| formula | space group | system | theory | remark | result |
|---|---|---|---|---|---|
| CaP2S6 | C2/c, no. 15 | - | DFT-r2SCAN | - | rms displacement of Ca along the a axis at 298 K 0.189 Å; √⟨u_b²⟩ of Ca at 298 K 0.142 Å; Ca c-axis RMS displacement at 298 K 0.174 Å; rms displacement of P along the a axis at 298 K 0.108 Å; √⟨u_b²⟩ of P at 298 K 0.133 Å; P c-axis RMS displacement at 298 K 0.113 Å |
| MnBaAsO6 | P312, no. 149 | T = 600 K | r2SCAN+U | metallic, and in good metals electrons carry most of the heat; the lattice part leaves out scattering by electrons, so may be too high | lattice thermal conductivity 2.3 W m⁻¹ K⁻¹; isotope-pure lattice thermal conductivity (LTC) 2.3 W m⁻¹ K⁻¹; κ_L at 100 nm grain size 2.0 W m⁻¹ K⁻¹; phonon thermal diffusivity 0.82 mm²/s; isochoric heat capacity per unit volume 2.79 MJ/(m³ K); heat-capacity-weighted phonon–phonon linewidth in per cent of frequency 5.2 |